{"compound": "Zr2N (100)", "space_group": "P42/mnm", "system": "t_film = 8.1 Å", "method": "DFT-r2SCAN", "calculated electronic band gap [eV]": 0.0}
{"compound": "ordered CdS0.25Se0.75", "space_group": "P3m1", "system": "neutral missing Cd atom (site 3 of 4), pure-element reservoirs, 32-atom supercell", "method": "DFT-r2SCAN", "E_form [eV]": 3.8}
{"compound": "ordered Hf0.5Zr0.25Ti0.25O2", "space_group": "Pm", "method": "DFT-PBEsol", "lattice parameter a [Å]": 5.703, "b-axis lattice constant [Å]": 3.395, "lattice parameter c [Å]": 7.301}
{"compound": "Rh2O3", "space_group": "R-3c", "system": "(0001) surface, 9.2 Å film", "method": "DFT-PBE", "electron affinity [eV]": 4.5}
{"compound": "YPtZn", "space_group": "I4mm", "method": "DFT (LDA)", "density of states within about 0.4 eV of the Fermi energy [states/eV per atom]": 0.409}
{"compound": "Ba3SrTaNbO9", "space_group": "P3m1", "method": "DFT (LDA)", "mh* (harmonic average over directions) [m_e]": 1.738}
{"compound": "Ta3Hf5Si8", "space_group": "Pmm2", "method": "DFT-PBEsol", "remark": "doubtful: it includes the strain energy of another functional's geometry", "E_form [eV/atom]": -0.4}
{"compound": "diamond-cubic Ge", "space_group": "Fd-3m", "system": "(111) surface, 9.9 Å film, hydrogen-capped", "method": "DFT-PBE", "calculated electronic band gap [eV]": 0.3}
{"compound": "WC-type niobium nitride", "system": "neutral missing N atom, 36-atom host supercell, Nb-rich regime", "method": "DFT-r2SCAN", "E_form [eV]": 2.1}
{"compound": "Cu3Sn", "system": "(0001) film, about 9 Å thick", "method": "r2SCAN+D3(BJ)", "density of states within about 0.2 eV of the Fermi energy [states/eV per atom]": 0.270}
{"compound": "CdCuSe2", "space_group": "R3m", "method": "DFT-PBEsol", "mean atomic volume [Å³/atom]": 23}
{"compound": "Heusler MnNi2Al", "method": "DFT (LDA)", "density of states within about 0.2 eV of the Fermi energy [states/eV per atom]": 0.688, "mean Fermi speed [10⁵ m/s]": 4.085, "spin polarization P close to the Fermi level [%]": -32.25, "maximum atom-resolved spin moment [Bohr magnetons]": 3.217}